{"formula": "Sr₃Ru₂SnO₉", "sg": "P4/mmm", "case": "+2% biaxial strain in the (110) plane", "xc": "MACE-MPA-0 (machine-learned potential)", "energy relative to the unstrained cell [meV/atom]": 8.115, "mean in-plane stress, positive in tension [GPa]": 4.874}
{"formula": "Au₂InSn", "sg": "P4/mmm", "xc": "PET-OMat-S (machine-learned potential)", "remark": "doubtful: it relaxed to a cell whose proportions differ from the given one's by over 8%; without LO-TO splitting", "top optical phonon [cm-1]": 104}
{"formula": "InGaO₃", "sg": "Cm", "case": "-1% uniaxial strain along [010]", "xc": "DFT-PBEsol", "lattice constant a [Å]": 12.24, "lattice constant b [Å]": 3.145, "lattice constant c [Å]": 6.435, "density [g/cm³]": 6.489, "mean distance to the nearest neighbour [Å]": 1.951, "shortest distance from Ga to its first shell of neighbours [Å]": 1.866}
{"formula": "LaTiGe", "sg": "P4/nmm", "xc": "DFT-PBEsol", "net moment [μB/atom]": 0.04}
{"formula": "WMoSe4", "case": "sheet, +1.5% uniaxial strain in its plane, at right angles to a shortest lattice vector", "xc": "GFN1-xTB (tight binding)", "theoretical smallest direct gap [eV]": 1.560}
{"formula": "FeCo3", "sg": "Pmmm", "case": "-1% uniaxial strain along [010]", "xc": "EAM (force field)", "volume [Å³/atom]": 11.2}
{"formula": "Zr2CS2", "sg": "I4/mmm", "xc": "DFT (LDA)", "remark": "doubtful: it includes the strain energy of another functional's geometry", "energy of formation [eV/atom]": -0.90}
{"formula": "HfSSe", "case": "freestanding sheet", "xc": "DFT (LDA)", "electron affinity [eV]": 5.35}